First-principles data

1. amorphous HfO2 with a surface F density of 6.7 nm⁻², MoOCl4 adsorbed, surface cell area 1.19 nm²: transition-state theory on optB88-vdW//r2SCAN+rVV10 (remark: not checked against measurements; one patch of a glass that a learned potential made; the slab has a lower form) Arrhenius activation energy for molecular desorption (250 °C) 1.44 eV, 150 °C rate constant for desorption as the intact molecule, as log10(k/s⁻¹) 0.5, 250 °C rate constant for desorption as the intact molecule, as log10(k/s⁻¹) 3.8, 350 °C rate constant for desorption as the intact molecule, as log10(k/s⁻¹) 6.0, 450 °C rate constant for desorption as the intact molecule, as log10(k/s⁻¹) 7.6